DFT results

DFT-r2SCAN predicts that MoO₉W₂ (Cmmm) has a theoretical band gap of 0.56 eV.